DFT results

formula & symmetry & theory & result \\
\hline
RuBi2FeO6 & C2/m & DFT (PBEsol) & lattice constant a 5.699 Å; lattice constant b 5.326 Å; lattice constant c 7.984 Å; density 9.194 g/cm³; mean distance to the nearest neighbour 2.012 Å; β of the conventional cell 90.75 ° \\
orthorhombic SnGe₂N₄ & Imma & DFT (PBE) & lattice constant a 6.072 Å; lattice constant b 6.116 Å; lattice constant c 8.593 Å; density 6.660 g/cm³; mean distance to the nearest neighbour 1.982 Å; shortest distance from Sn to its first shell of neighbours 2.146 Å \\